Calculated properties

optPBE-vdW run on orthorhombic cadmium zinc oxide CdZn₆O₇ (Imm2), Cu_Zn (site 3 of 3), 1 in 12 finished: net spin moment of the cell = 0.999 μB, largest spin moment on one atom = 0.562 μB
HSE06+D3(BJ) run on trigonal ordered In₀.₅Ga₀.₅S₀.₃₇₅Se₀.₆₂₅ (P3m1), V_Ga× (next to 1 In and 3 S), 48-atom cell (remark: doubtful) finished: net spin moment of the cell = 0.500 μB, largest spin moment on one atom = 0.041 μB